First-principles data

Task: estimate the MACE-MPA-0 (machine-learned potential) result for Y3Sb2Te [P-3m1].
Answer: polycrystalline shear modulus in the Voigt-Reuss-Hill approximation 33.37 GPa, Young's modulus (Voigt–Reuss–Hill average) 83.79 GPa, second-order elastic constant C11 99.91 GPa, second-order elastic constant C12 30.12 GPa, second-order elastic constant C13 42.85 GPa and second-order elastic constant C33 82.97 GPa

Q: What does r²SCAN give for Ni8Ge [I4/mmm]?
A: The volume is 10.8 Å³/atom.